Task: estimate the r²SCAN+rVV10 result for a single Cu adatom on one layer of pseudomorphic Pt on W(110) (remark: not checked against measurements; the added element's arrangement is assumed).
Answer: hopping diffusion barrier in the easiest direction 0.301 eV

Q: What does GGA-PBEsol give for a single Ru adatom on Cu(111) with Ni in a quarter of its top layer (remark: not checked against measurements; the added element's arrangement is assumed)?
A: The hopping diffusion barrier in the easiest direction is 0.558 eV.

Task: estimate the GGA-PBEsol result for an isolated Ag adatom on Ag(111) (remark: the same calculation in r2SCAN+rVV10 missed its lab check on barriers).
Answer: hopping diffusion barrier in the easiest direction 0.068 eV

Task: estimate the RPBE result for a single Co adatom on Ru(0001) with Ni in a quarter of its top layer (remark: not checked against measurements; the added element's arrangement is assumed).
Answer: hopping diffusion barrier in the easiest direction 0.427 eV

Q: What does r²SCAN+rVV10 give for a lone copper adatom on a pseudomorphic Pt monolayer film on Ir(111) (remark: not checked against measurements; the added element's arrangement is assumed)?
A: The hopping diffusion barrier in the easiest direction is 0.174 eV.

Q: What does RPBE give for a single Cu adatom on Co(0001) under 1.5% of biaxial tension (remark: not checked against measurements)?
A: The hopping diffusion barrier in the easiest direction is 0.065 eV.

Q: What does GGA-PBEsol give for a single Mo adatom on Ta(110) with Zr in a quarter of its top layer (remark: not checked against measurements; the added element's arrangement is assumed)?
A: The hopping diffusion barrier in the easiest direction is 1.384 eV.

Task: estimate the r²SCAN+rVV10 result for a single Zn atom adsorbed on Ni(111) (remark: this method missed its lab check on barriers).
Answer: hopping diffusion barrier in the easiest direction 0.072 eV

Task: estimate the GGA-PBEsol result for a single Ru adatom on Mo(110) with Sb in a quarter of its top layer (remark: not checked against measurements; the adatom is partly embedded, or the surface buckles under it; the added element's arrangement is assumed).
Answer: hopping diffusion barrier in the easiest direction 1.069 eV and barrier for exchange with a surface atom 0.283 eV

Task: estimate the GGA-PBEsol result for a Rh adatom on a pseudomorphic monolayer of Ir on Rh(111) (remark: not checked against measurements; the added element's arrangement is assumed).
Answer: hopping diffusion barrier in the easiest direction 0.236 eV

Task: estimate the HSE06//r²SCAN+rVV10 result for a single W adatom on Si(100)-(2×1):Cl (1 Cl per Si dimer atom) (remark: the same calculation in r2SCAN+rVV10 missed its lab check on barriers; the adatom is metastable, as it's lower once it enters or rearranges the surface; it may sink or react before it hops; it lies within the top layers, so is no ordinary adatom).
Answer: hopping diffusion barrier in the easiest direction 1.517 eV

Q: What does HSE06//r²SCAN+rVV10 give for a single Rh adatom on clean AlN(10-10) (remark: the same calculation in r2SCAN+rVV10 missed its lab check on barriers)?
A: The hopping diffusion barrier in the easiest direction is 0.269 eV and the hopping diffusion barrier in the second easiest direction is 1.067 eV.

Task: estimate the r²SCAN+rVV10 result for a single Ru atom adsorbed on Os(0001) (remark: this method missed its lab check on barriers; functionals disagree on its spin).
Answer: hopping diffusion barrier in the easiest direction 0.482 eV

Q: What does HSE06//r²SCAN+rVV10 give for an isolated C atom adsorbed on the clean α-Al2O3(0001) surface (remark: the same calculation in r2SCAN+rVV10 missed its lab check on barriers)?
A: The hopping diffusion barrier in the easiest direction is 1.434 eV.

Q: What does rev-vdW-DF2 give for an isolated F adatom on the clean (001) surface of tetragonal β-Mo2N-type W2N (remark: the same calculation in r2SCAN+rVV10 missed its lab check on barriers; the surface is metastable, as it has a lower form)?
A: The hopping diffusion barrier in the easiest direction is 0.630 eV.